With r2SCAN+rVV10, we obtain for a surface Si atom (bonded to Si and 2 Ge, and to N of the adsorbate; 0.4 Å below the adsorbate-free surface's top heavy atom) beside reacted trisilylamine (split into SiH3 (on Ge) and H6NSi2 (on Si)) on pristine Si0.5Ge0.5(100) with buckled dimers in a p(2×2) arrangement (at a coverage of 0.82/nm²) (remark: one random arrangement of the alloy; other products may be lower) a bond length Si-Si of 2.36 Å, a shortest bond length Si-Ge of 2.42 Å, a longest bond length Si-Ge of 2.47 Å and a bond length Si-N (to the adsorbate) of 1.75 Å.